compound & symmetry & system & functional & remark & result \\
\hline
InGaZnO$_4$ & #10 & O self-interstitial, Ga and Zn ordered in rows, charge 0, on the O site with 1 Ga at 1.94 Å and 3 In at 2.21 to 2.23 Å, atom: O with 2 Ga at 1.87 to 1.90 Å and 1 Zn at 1.97 Å, 4.7 Å from the defect & PBEsol ΔSCF on r2SCAN geometries & such values missed their lab check & core-level O 1s binding-energy shift (relative to the same site in the perfect crystal) -0.20 eV; core-level O 1s binding-energy shift (relative to the mean over O's sites in the perfect crystal) 0.07 eV \\
gas-phase dissociation GaMe(NH2) → GaMe + NH2 & - & - & r2SCAN-D4//ωB97X-D3(BJ) & not checked against measurements & bond dissociation energy at 0 K 2.18 eV \\
monoclinic HfO2 & P21/c & interstitial Cu, net spin 0 μB at charge +1 and 1 μB at charge 0 & HSE & one charge is never the lowest (negative U); such values missed their lab check & relaxation energy (charge +1, from the geometry of charge 0) 1.25 eV; Huang Rhys factor (charge +1, from the geometry of charge 0) 35; effective phonon energy (charge +1, along the +1/0 configuration coordinate) 31 meV; effective phonon energy (charge 0, along the +1/0 configuration coordinate) 28 meV \\
interstitial fluorine in a monoclinic ZrO$_2$(010) stack between TiN(001) electrodes, enriched by 5.5 O per nm² & - & 2.1 Å from the electrode's outer plane at interface 1, 9.2×10¹³ per cm² & r²SCAN & one site in one model; includes a wider rearrangement of the stack; not checked against measurements & formation energy at the electrode's Fermi level (against F2 molecules) -3.07 eV \\
protolytic elimination of HBr from SiBr$_4$ + HI to form SiBr$_3$I in the gas phase & - & - & transition-state theory with Eckart tunneling on ωB97M-V//ωB97X-D3(BJ) & this method missed its lab check on rates & log10 of the rate constant in cm³ molecule⁻¹ s⁻¹ (100 °C, high-pressure limit) -38.6; log10 of the rate constant in cm³ molecule⁻¹ s⁻¹ (200 °C, high-pressure limit) -33.1; log10 of the rate constant in cm³ molecule⁻¹ s⁻¹ (300 °C, high-pressure limit) -29.5; log10 of the rate constant in cm³ molecule⁻¹ s⁻¹ (400 °C, high-pressure limit) -27.0 \\
W & Im-3m & C migration by the interstitial mechanism, at the highest saddle for diffusion in three dimensions, C next to 4 W & r²SCAN & - & vibrational energy ħω of C in the fixed host (lower of two modes across the path) 88 meV; vibrational energy ħω of C in the fixed host (higher of two modes across the path) 88 meV \\
an O vacancy near the interface of amorphous Al2O3 on amorphous InGaZn4O7 & - & 0.4 Å into the amorphous Al2O3 from interface 2 & HSE & one site in one model; one charge is only metastable; a nearby site is lower; a lower state of another sort isn't counted; includes a wider rearrangement of the stack; an unsure charge correction; a lower structure may be missing; this method missed its lab check & transition level above valence band of amorphous InGaZn4O7 (+2/+1) 3.92 eV; transition level above valence band of amorphous InGaZn4O7 (+2/0) 3.07 eV \\
amorphous Ga-Zn-O with Ga:Zn = 5:1 & - & Zn atom (bonded to 4 O; 2.85 Å from the defect) at an O vacancy (charge +2; the missing O was bonded to 3 Ga and 1 Zn; nearest metals Ga at 2.1 Å, Ga at 2.3 Å, Ga at 2.8 Å, Zn at 2.9 Å and Ga at 3.1 Å) & LAK on r2SCAN geometries & such values missed their lab check; a learned potential made the glass; includes a lasting rearrangement of the glass & quadrupole coupling C_Q of ⁶⁷Zn 24.9 MHz \\
surface reaction Al(N(CH3)2)2(ads) + RuCl4(ads) → Al(N(CH3)2)2Cl(ads) + RuCl3(ads) on Al-terminated RuAl(100) & - & - & RPBE//rev-vdW-DF2 & close to its periodic image, so may depend on the cell's size & activation barrier from the separately adsorbed reactants 0.40 eV \\
bare Mo(110) & - & pentakis(dimethylamido)tantalum adsorbed, 1.12 nm² cell, gas at 10 Pa & transition-state theory on optB88-vdW//r2SCAN+rVV10 & not checked against measurements; the adsorbed molecule has a nearly broken bond & log10 of the equilibrium fractional coverage by the intact molecule, ignoring reactions (250 °C) 0.0 \\
isolated system of one neutral ruthenium atom and one neutral rhodium atom & - & lowest electronic state found, classical scattering by the repulsive part of the potential, Ru striking Rh at rest, by laboratory energy & scalar-relativistic r2SCAN & not checked against measurements & nuclear stopping cross section (at 198 eV) 442 eV Å²; nuclear stopping cross section (at 595 eV) 897 eV Å²; nuclear stopping cross section (at 1982 eV) 1780 eV Å²; nuclear stopping cross section (at 5946 eV) 2920 eV Å² \\
the reactant complex of the gas-phase abstraction Ru(PhEt)(chd) + H → Ru(cyclo[C(CHCH3)CHCHCHCHCH])(chd) + H2 & - & doublet; PhEt: ethylbenzene, chd: 1,3-cyclohexadiene & PW6B95-D3(BJ)//ωB97X-D3(BJ) & not checked against measurements & enthalpy at 298 K relative to the separated reactants -68.7 kJ/mol \\